Computed values

formula & symmetry & method & remark & magnetization M [μB per atom] \\
\hline
MoFe3 & Pm-3m & r²SCAN+SOC & doubtful & 0.96 \\